First-principles data

With DFT-r2SCAN, we obtain for the recoil ejection of GaCl from the surface of initially bare GaAs(110), then modified (added Cl: 1.5 per nm²) (kick along the outward normal to the group GaCl as a whole, which has 3 Ga-As bonds to the surface and whose Ga lies 1.79 Å below the highest atom, 1.35 nm² cell at 0 K) (remark: not checked against measurements) a frozen-atom removal energy (to take neutral GaCl far away with every atom frozen) of 3.57 eV.

With r2SCAN+rVV10, we obtain for the reaction O-SiH2(NEt2)* + N2H4 → O-SiH2(NHNH2)* + HNEt2 (co-reactant's ligand exchange; following O-H* + SiH2(NEt2)2 → O-SiH2(NEt2)* + HNEt2; the grafted Si is bonded to one O of the surface) on α-cristobalite SiO2(101) with 4.9 single silanols per nm² (1.63 nm² cell) (remark: this method missed its lab check on barriers; a higher saddle may lie on the way) an activation barrier (from the adsorbed state) of 0.72 eV, a transition-state energy (relative to the separated reactants) of -0.18 eV and an overall barrier (largest rise from any state to a later one, desorption included) of 0.99 eV.

With r2SCAN+rVV10, we obtain for rutile TiO2 with 1 In for Ti and 1 Sb for Ti in 16 formula units (lowest arrangement found, stress-free, space group P1) (remark: not checked against measurements; the rutile cell can't hold a distortion that may lower it) a share of O in the valence band edge of 0.98, a share of Ti in the conduction band edge of 0.92 and a share of O in the conduction band edge of 0.05.

Calculations on a hydroxyl's H at interstitial H (charge -1; with two electrons trapped on metals) in a-InGaZnO (In:Ga:Zn = 2:1:2) with HSE06 on r2SCAN geometries (remark: such values missed their lab check, which had only other elements; a learned potential made the glass; most sites may ionize in a larger cell; some sites aren't minima in HSE06; most sites include a lasting rearrangement of the glass; most sites are probably less stable than at charge +1) yield a size of the quadrupole coupling C_Q of ²H (mean over 30 sites) of 0.235 MHz, a size of the quadrupole coupling C_Q of ²H (lowest of 30 sites) of 0.141 MHz, a size of the quadrupole coupling C_Q of ²H (highest of 30 sites) of 0.312 MHz, a scatter (1σ) of the size of the quadrupole coupling C_Q of ²H (over 30 sites) of 0.049 MHz, a size of the quadrupole coupling C_Q of ²H (mean over the 3 sites where its O is bonded to 2 In) of 0.263 MHz and a size of the quadrupole coupling C_Q of ²H (mean over the 3 sites where its O is bonded to 2 In and 1 Ga) of 0.199 MHz.

Calculations on the F-F pair (F off-centre on a vacant Ru site) in Ru (P63/mmc) (96-site supercell) with RPBE on rescaled r2SCAN geometries (remark: not checked against measurements; may include binding to the vacancy beside F; the two sharing one site, which wasn't tried, may be lower; only an order of magnitude, with no vibrational entropy) yield a log10 of the equilibrium pairing constant (the pairs' concentration over the product of the lone atoms', all per host atom, in dilute solution at 100 °C) of 19.7 and a log10 of the equilibrium pairing constant (the pairs' concentration over the product of the lone atoms', all per host atom, in dilute solution at 400 °C) of 10.9.

With r2SCAN+rVV10, we obtain for OH-terminated a-HfO2 (6.7 OH/nm² before exposure) after taking up 0.8 HF/nm² (in-plane supercell area: 1.20 nm2) (remark: a rebuilt layer, which a real surface needn't reach; one patch of a glass that a learned potential made) a highest occupied level of the slab's upper half (relative to vacuum) of -5.83 eV and a lowest unoccupied level of the slab's upper half (relative to vacuum) of -1.64 eV.

Calculations on the gas-phase oxidative addition NbCp(CO)3 + SiH2Cl2 → Nb(SiH2Cl)CpCl(CO)3 with r2SCAN-D4//ωB97X-D3(BJ) (remark: the same calculation in ωB97M-V missed its lab check on transition metals' reaction enthalpies) yield a reaction enthalpy at 298 K of -81.4 kJ/mol.

Calculations on a W vacancy near the interface of h-BN on monolayer WSe2 (3.2 Å into the monolayer WSe2 from interface 2, at a site bonded to 6 Se, Fermi level at the VBM of monolayer WSe2, against bcc W) with HISS (remark: one site in one model; includes a wider rearrangement of the stack; the carrier is trapped on other atoms nearby; not converged with the cell's size; a hybrid's energy for a metal is a doubtful reference; not checked against measurements) yield a formation energy (charge -1) of 6.81 eV, a formation energy (charge -2) of 8.01 eV and a formation energy (charge -3) of 9.98 eV.

Calculations on the reaction Ir(C2H4)2(Cp)* → Ir(C2H4)2* + (Cp)* on Ir(111) precovered with 1.9 (Cp) per nm² (1.61 nm² cell) with optB88-vdW//rev-vdW-DF2 (remark: the same calculation in rev-vdW-DF2 missed its lab check on clean surfaces' barriers; the layer has a lower arrangement that the search missed; the path may rise further; any barrier to entering the layer is left out; only an estimate, as no saddle converged) yield an energy of the transition state relative to the gas-phase reactant of -0.25 eV.

Calculations on a Ga atom (bonded to 4 O at 1.81 to 1.87 Å) in amorphous In-Ga oxide (In:Ga = 1:2) (defect-free, quenched sample 6) with LAK on r2SCAN geometries (remark: such values missed their lab check; a learned potential made the glass) yield a quadrupole coupling C_Q of ⁷¹Ga of 16.9 MHz.

Calculations on a Pd-on-Ti substitution (Pd_Ti) in rutile titanium(IV) oxide (P4_2/mnm) (charge -2, spin 1, about D2h symmetry, nucleus: Ti with 6 O at 1.86 to 2.03 Å, 3.53 Å from the atom with the most spin, mean of 4 alike) with PBEsol on HSE06 geometries (remark: not checked against measurements) yield a quadrupole coupling eQVzz/h of ⁴⁷Ti of 16.4 MHz.

With PBEsol (partly with r2SCAN force constants) + T-matrix and Boltzmann transport, we obtain for W on Si's site in 3C-SiC (F-43m) (neutral, 2 unpaired electrons, 1e20 defects/cm³) (remark: the same calculation in r2SCAN missed its lab check; leaves out scattering by the defect's spin or reorientation; from a small supercell, whose images affect the defect strongly; the force constants are rough; sensitive to a small gap between the defect's levels) a lattice thermal conductivity at 300 K (with only the defect's mass change) of 165 W/(m K) and a lattice thermal conductivity at 300 K (with only the defect's force-constant change) of 274 W/(m K).

With DFT-r2SCAN, we obtain for a W–Al defect pair (W_Hf–Al_Zr) in hafnium zirconate (HfZrO4) (Pc) (polar o-phase, (001) planes stacked Hf/Zr/Hf/Zr, q = +1) a Bader charge of O (one atom 1.3 Å from the defect's centre) of -1.15 e, a Bader charge of O (one atom 1.7 Å from the defect's centre) of -1.41 e, a Bader charge of O (one atom 2.2 Å from the defect's centre) of -1.23 e, a Bader charge of O (mean over 2 atoms 2.5 Å from the defect's centre, the lower in value of 2 sorts there) of -1.42 e, a Bader charge of O (one atom 2.5 Å from the defect's centre, the higher in value of 2 sorts there) of -1.16 e and a Bader charge of O (one atom 2.8 Å from the defect's centre) of -1.29 e.

Calculations on the ligand transfer Cl* + Sn(acac)2 → acac* + SnCl(acac), which hands acac to a top La atom (originally bonded to 8 Cl) on LaCl3(10-10) slab (in-plane supercell area: 1.96 nm2) with r2SCAN+rVV10 yield a length of the new O-La bond in the product of 2.30 Å.

With r2SCAN-D4//ωB97X-D3(BJ), we obtain for the gas-phase ligand exchange Cu(iPr-amd) + SiH(CH3)3 → CuH + Si(CH3)3(N(C(CH3)(NCH(CH3)2))(CH(CH3)2)) (iPr-amd: N,N'-diisopropylacetamidinate) (remark: not checked against measurements; the saddle lies below the separated products) an activation enthalpy at 298 K (from separated reactants, singlet path) of -19.5 kJ/mol.

Calculations on Mg on Si's site next to Si on N's site in β-Si3N4 (P63/m) (on the N site with 3 Si neighbours at a mean 1.73 Å, net spin 1 μB at charge 0 and 0 μB at charge -1, in a metastable form at charge -1) with DFT-HSE06 (remark: such values missed their lab check) yield an emission width at 0 K (electron capture at charge 0) of 0.53 eV and an emission width at 0 K (hole capture at charge -1) of 0.55 eV.

Calculations on Ca on Ga's site next to interstitial H in wurtzite GaN (P63mc) (charge +1, spin 1/2, about C1 symmetry, nucleus: Ga with 4 N at 1.91 to 1.98 Å, 1.98 Å from the atom with the most spin) with PBEsol on HSE06 geometries yield a quadrupole coupling eQVzz/h of ⁶⁹Ga of 14.6 MHz and a net spin on the atom (in its Voronoi cell) of 0.000 electrons.

With PBEsol on rescaled r2SCAN geometries, we obtain for a free-standing 0.84 nm thick (110) film of ZrSi2 (Cmcm) (14 atomic layers, both faces Si-terminated and cut 0.37 Å above the next Si layer, 300 K, current along [1-10]) (remark: not checked against measurements) a ballistic conductance per width of 2.93 G₀/nm, a ballistic conductance per cross-sectional area of 0.274 ×10¹⁵ S/m², a ratio to the bulk's ballistic conductance per area of 1.13 and a ratio to the bulk's conductivity (at the same constant relaxation time) of 0.606.

With PBEsol ΔSCF on r2SCAN+rVV10 geometries, we obtain for an I atom (in H2ISi; bonded to Si) of reacted SiH2I2 (split into FH2ISi (with F from the slab, with no bond to the surface) and I (on Si)) on dimerized Si(100) (2×1) with a monolayer of F, one on each dimer atom (0.85 nm⁻² coverage) (remark: not checked against measurements; other products may be lower) a core-level I 3d5/2 binding-energy shift (relative to I bonded to Si in gaseous SiH2I2) of -0.66 eV.

Calculations on vanadium (V, which isn't a vacancy) on Ga's site in zinc-blende GaSb (F-43m) (in the growth that favours it most, with chemical potentials relative to the elements of -0.36 eV for V and -0.29 eV for Ga) with r2SCAN+rVV10 with HSE06 band edges (remark: an unsure finite-size correction; the defect may not keep this charge in a larger cell; not checked against measurements) yield a formation energy with Fermi level at valence band top (charge -2) of 3.49 eV.

With r2SCAN+rVV10, we obtain for the etch step (*Ge)GeI3 + I(g) → *Ge• + GeI4(g) (I• breaking the last Ge-Ge back bond; once the site has reacted with 2 HI) on Ge(111), with one H on each top Ge atom (1.25 nm² cell) (remark: not checked against measurements; its electronic state is in doubt; without the halogen atom's spin-orbit coupling) a reaction energy (from the separated reactants to the separated products) of -1.08 eV.

Calculations on the reaction Si2H5* → SiH(SiH3)* + H* (decomposition of an adsorbed fragment; the group's H moves to a surface Si atom that is three or more bonds from its site, and its Si atom bonds to a surface Si atom that is bonded to its site) at the two atoms of one dimer (Si-Si2H5 and Si-H) on Si0.5Ge0.5(001)-(2×1) at the Si in-plane lattice parameter (ε = −2.0%), otherwise clean (2.36 nm² simulation cell) with r2SCAN+rVV10 (remark: this method missed its lab check on barriers; a lower path may exist; a spin crossing wasn't calculated; a state with two lone dangling bonds may have a lower, spin-polarized form; a structure isn't fully relaxed; one random arrangement of the alloy) yield a reverse barrier of 0.84 eV.

Calculations on the aqueous oxidation of the Ge-Si bond of GeH2(SiH3)-SiH3 (a cluster model of SiGe) by H2O2 with H3O⁺ (3 further explicit waters, etchant at 1 mol/L, its parts already together, one-step oxidation) with ωB97M-V/C-PCM//B3LYP-D4 (remark: this method missed its lab check; ωB97M-V's barriers for Ge and SiGe are far above those from measured etch rates) yield a Gibbs energy barrier at 25 °C (largest rise from the reactants or any minimum reached first) of 138.4 kJ/mol and a log10 of the Eyring rate per bond in s⁻¹ (25 °C, 1 mol/L of preassociated etchant) of -11.5.

With RPBE on rescaled r2SCAN geometries, we obtain for the C-Cl pair (interstitial C and Cl on Mo's site) in molybdenum (Mo) (Im-3m) (108-atom host supercell) (remark: not checked against measurements; the interaction reaches far, so further shells and periodic images may matter) a binding energy (of the most stable configuration found, positive if they attract) of 0.708 eV.